Computed values

Ga16Ni3Sc4 [P4/mmm] was studied in r2SCAN, where its mean Bader atomic volume of scandium equals 11.4 Å^3, its mean Bader atomic volume of nickel equals 14.0 Å^3 and its mean Bader atomic volume of gallium equals 17.5 Å^3.
Within r2SCAN, BaCuTe2S4 [I-42m] is found to have a density of 4.94 g/cc.